Within PBE0-D3(BJ)//ωB97X-D3(BJ), gaseous AlH2(PH3) (name: dihydrido(phosphine)aluminium) (remark: not checked against measurements) is found to have a vertical ionization energy of 6.75 eV, an adiabatic ionization energy of 6.03 eV, a vertical electron affinity of 0.40 eV, an adiabatic electron affinity of 0.78 eV and an anion vertical detachment energy of 1.09 eV. Within PBEsol ΔSCF on r²SCAN+rVV10 geometries, a C atom (in CH3Al; bonded to 3 H and Al) of reacted AlMe3 (split into CH3Al (on Co) and 2 × CH3 (on Co)) on pristine cobalt (0001) substrate (adsorbed at a surface density of 1.19 × 10¹⁴ per cm²) (remark: its lab check passed, but had no case like this; other products may be lower; the hole is probably overscreened in this small cell) is found to have a core-level C 1s binding energy (from the Fermi level, calibrated to one measured line) of 283.85 eV.